Calculated properties

r2SCAN run on La2Au4GaSi3 in C222, Al substituting for Si (4-fold site), 1 in 9 finished: average DOS within approximately ±0.4 eV of the Fermi level = 0.327 states/eV per atom
vdW-DF3-opt1 run on PdNiGe in P4/nmm finished: average DOS within approximately ±0.4 eV of the Fermi level = 0.218 states/eV per atom
r2SCAN+rVV10 run on MnTe2 in P-3m1, point defect Fe_{Mn}, 1 of 9 replaced finished: average DOS within approximately ±0.4 eV of the Fermi level = 0.475 states/eV per atom, spin polarisation near the Fermi level = 33.01 %, total magnetic moment per cell = 27.38 μB, largest local magnetic moment (spin contribution) = 3.679 μB
r2SCAN+rVV10 run on Y3InN in Pm-3m finished: average DOS within approximately ±0.4 eV of the Fermi level = 0.395 states/eV per atom
r2SCAN run on PtCu3 in Pm-3m, Er substituting for Pt, 1 in 8 finished: average DOS within approximately ±0.4 eV of the Fermi level = 0.467 states/eV per atom, spin polarisation near the Fermi level = -25.40 %, total magnetic moment per cell = 2.893 μB, largest local magnetic moment (spin contribution) = 2.736 μB
r2SCAN run on La2GaSb4 in P-4m2 finished: average DOS within approximately ±0.4 eV of the Fermi level = 0.293 states/eV per atom
HSE06 run on La3PbC in R-3m finished: average DOS within approximately ±0.4 eV of the Fermi level = 0.421 states/eV per atom
r2SCAN+SOC run on Ti2S3 in R-3, point defect Sb_{S}, 1 of 18 replaced finished: average DOS within approximately ±0.4 eV of the Fermi level = 0.601 states/eV per atom
rSCAN run on Sc2Pt4AlGe in Amm2, neutral Al-on-Pt antisite (next to 2 Al, 1 Ge, 4 Pt and 4 Sc), 24-atom cell finished: average DOS within approximately ±0.4 eV of the Fermi level = 0.320 states/eV per atom
vdW-DF-C09 run on Ba3Mg4Zn4 in I-42m, La substituting for Ba, 1 in 9 finished: average DOS within approximately ±0.4 eV of the Fermi level = 0.785 states/eV per atom
rVV10 run on Zr3Te2 in I4/mmm, I substituting for Te, 1 in 10 finished: average DOS within approximately ±0.4 eV of the Fermi level = 0.753 states/eV per atom
LDA run on Zr3TaSi2 in Fmm2 finished: average DOS within approximately ±0.4 eV of the Fermi level = 0.486 states/eV per atom
r2SCAN-L run on BaMg9Al3 in P-1, point defect Mg_{i}^{×}, 26-atom simulation cell finished: average DOS within approximately ±0.4 eV of the Fermi level = 0.385 states/eV per atom
PBEsol run on Ba2AgIn2 in C2/m finished: average DOS within approximately ±0.4 eV of the Fermi level = 0.590 states/eV per atom
PBEsol run on Sr2IrCoSi2 in P-4m2, point defect Ir_{Si}^{×}, 24-atom simulation cell finished: average DOS within approximately ±0.4 eV of the Fermi level = 0.652 states/eV per atom
PBEsol run on MgSc3Ir2 in P4/mmm finished: average DOS within approximately ±0.4 eV of the Fermi level = 0.587 states/eV per atom